Computed values

r²SCAN+rVV10 run on ScPuI4 (#10) finished: unsigned on-site spin magnetic moment (Sc, w/ SOC) = 0.69 μB, unsigned on-site spin magnetic moment (Pu, w/ SOC) = 5.25 μB